DFT results

Task: estimate the TASK result for substitutional N on an O site near the amorphous HfO2/amorphous In2O3 interface (0.6 Å into the amorphous In2O3 from interface 1) (remark: one site in one model; a metastable level in HSE06; the glass itself may hold the carrier; the same calculation in HSE06 missed its lab check).
Answer: thermodynamic charge-state transition energy (0/-1) measured from the valence band top of amorphous In2O3 1.74 eV